Computed values

CHCHCCH adsorbed on the Ru(10-15) surface | rev-vdW-DF2 | shortest C-Ru distance (adsorbate C, surface Ru): 2.03 Å | maximum C-H bond length within the adsorbate: 1.15 Å | maximum C–C bond distance in the adsorbate: 1.44 Å